Calculated properties

PBEsol predicts that selenium replacing phosphorus in Zn$_{3}$PBrI$_{2}$ [Pm] (1 of 4 replaced) has a ΔE$_{sub}$ of 0.61 eV.

r2SCAN+D4+SOC gives antimony replacing selenium in ordered Mg$_{0.25}$Cd$_{0.75}$Se [P$\bar{4}$3m] (1 of 16 replaced) (remark: doubtful: it includes the strain energy of another functional's geometry) a ΔE$_{sub}$ of 2.84 eV.

PET-OMat-S (machine-learned potential) gives K$_{4}$AgAu$_{3}$Zr$_{2}$S$_{8}$ [C2] a largest normal-mode wavenumber at the simulation cell's Brillouin-zone center of 367.5 cm-1.

r2SCAN gives a (10$\bar{1}$1) thin film of Au$_{4}$InGa$_{2}$ (thickness ≈ 11 Å, indices referred to the ordered cell) an E$_{vac}$ − E$_{F}$ of 4.51 eV.

PBEsol predicts that neutral antisite arsenic on the sulfur sublattice (site 4 of 4) in CuPbAsS$_{3}$ [Pmn2$_{1}$] (24-atom cell, chemical potentials of the pure elements) has a defect formation energy of 1.51 eV.

r2SCAN predicts that Pd$_{8}$Ag$_{5}$Au [C2/m] has an electronic density of states near the Fermi level (within about 0.4 eV) of 0.844 states/eV per atom and a mixing energy relative to Pd$_{4}$Au$_{3}$ and Pd$_{4}$Ag$_{3}$ in the Immm structure of -4.759 meV/atom.

HISS+SOC gives a (11$\bar{2}$0) thin film of SrPtAs (roughly 11 angstroms thick, using the ordered phase's crystallographic axes, outermost strontium atoms replaced by calcium) an electronic density of states near the Fermi level (within about 0.2 eV) of 0.264 states/eV per atom.

HSE06+D3 gives an isolated sheet of MoSSe [Pnnm] (layer count 3) a calculated min. direct gap of 2.030 eV.

PET-MAD-S 1.6 (machine-learned potential) predicts that bismuth replacing titanium in W$_{2}$TiMoTe$_{8}$ [Pmm2] (1 of 4 replaced) (remark: doubtful: it includes the strain energy of another functional's geometry) has a ΔE$_{sub}$ of 3.42 eV.

MACE-MPA-0 (machine-learned potential) gives neutral copper at an interstitial site in CsRhSe$_{2}$ [R3m] (28-atom cell, chemical potentials of the pure elements) a defect formation energy of 1.07 eV.

r2SCAN gives manganese replacing gallium in CrPt$_{6}$Ga [P4/mmm] (1 of 4 replaced) an a of 3.906 Å, a lattice parameter c of 7.804 Å, a mean dopant–neighbour distance over the 12 closest atoms of 2.767 Å and a volume change per atom of -0.040 %.

PBEsol gives Ti$_{5}$VRh$_{6}$ [Immm] a K$_{0}$ of 217 GPa.

PBEsol predicts that a neutral missing silver atom (site 2 of 2) in LiAg$_{2}$BiCl$_{6}$ [R3] (supercell of 30 atoms) has a calculated max. energy gap near E$_{F}$ of 2.539 eV and a calculated HOMO-LUMO gap of 0.000 eV.

PET-OMAD-S (machine-learned potential) gives Pd$_{3}$Pt$_{3}$Pb$_{14}$ [R3m] a K$_{0}$ of 67 GPa.

v2-sregTM predicts that iron replacing copper in Ca$_{3}$Cu$_{2}$Al$_{7}$ [C2/m] (1 of 6 replaced) has an electronic density of states near the Fermi level (within about 0.4 eV) of 0.438 states/eV per atom, a spin polarisation in the vicinity of the Fermi level of -9.37 %, a net spin magnetisation per cell of 2.201 μ_B and a maximum local spin moment of 2.081 μ_B.

r2SCAN gives neutral antisite iridium on the lanthanum sublattice (4-fold site) in La$_{3}$IrAu [Cmcm] (supercell of 30 atoms) an average outward displacement of the defect's nearest neighbors of -0.258 Å and a greatest distance moved by any host atom of 0.782 Å.